TiTa2W (Fm-3m) / r2SCAN meta-GGA / average QTAIM atomic volume of Ti 10.8 Å3 / average QTAIM atomic volume of Ta 17.6 Å3 / average QTAIM atomic volume of W 22.3 Å3
Li2Nb2OsIrGa2 (P-4m2) / r2SCAN meta-GGA / plasma frequency 3.72 eV / r.m.s. Fermi speed 3.61 ×10⁵ m/s / product of electrical resistivity ρ and carrier mean free path λ 13.6 ×10⁻¹⁶ Ω m² / minimum plasma frequency 3.66 eV / ω_p,max 3.75 eV / product of resistivity and electron mean free path along the most favourable axis 13.4 ×10⁻¹⁶ Ω m²
Sc3PdAuIn3 (P-6) / r2SCAN meta-GGA / Sc-site V_zz 2.62 ×10²¹ V/m² / asymmetry parameter of the electric field gradient at Sc 0.51 / Sc NQCC (absolute value) 13.9 MHz / highest ν_NQR(Sc) 2.91 MHz / Pd-site V_zz 8.05 ×10²¹ V/m² / asymmetry parameter of the electric field gradient at Pd 0.00
SrInGe (C2/m, monoclinic) / r2SCAN meta-GGA / stiffness matrix element C46 -1.9 GPa
Ca2Fe2Ge2C (C2/m) / r2SCAN meta-GGA / stiffness matrix element C11 156 GPa / stiffness matrix element C12 32.7 GPa / stiffness matrix element C13 29.2 GPa / stiffness matrix element C22 148 GPa / stiffness matrix element C23 54.1 GPa / stiffness matrix element C33 135 GPa
Tl2Sr3Cl8 (C2/m, monoclinic) / r²SCAN+rVV10 / thallium 6s occupation number per atom 2.0 / occupied Tl 6s band centre relative to the VBM -2.67 eV / thallium 6p occupation number per atom 0.7 / chlorine 3p occupation number per atom 5.7 / occupied Cl 3p band centre relative to the VBM -1.53 eV
Zr3Ag4Zn2 (Cccm) / r2SCAN meta-GGA / ε_2 at 0.5 eV excluding the intraband (Drude) term 27 / ε_2 at 0.75 eV excluding the intraband (Drude) term 32 / ε_2 at 1 eV excluding the intraband (Drude) term 38 / ε_2 at 1.25 eV excluding the intraband (Drude) term 42 / ε_2 at 1.5 eV excluding the intraband (Drude) term 48 / ε_2 at 2 eV excluding the intraband (Drude) term 33
RbHgF4 (C2/c, monoclinic) / r2SCAN meta-GGA / shortest Hg–F distance 2.05 Å / shortest Rb–F distance 2.78 Å